## CaIrGa3 [I4mm], (100) surface, 6.3 Å film
r2SCAN meta-GGA results
N(E) within ~0.2 eV of E$_{F}$: 0.489 states/eV per atom